Computed values

formula  space group  case  method  largest local d moment surviving at long times in the paramagnet [Bohr magnetons]  highest instantaneous on-site magnetic moment of the d electrons [Bohr magnetons]
Mo3S3Br  No. 148  neutral Mo-on-Br antisite (Mo_Br), 28 atoms/cell  PBEsol+DMFT  0.100  1.758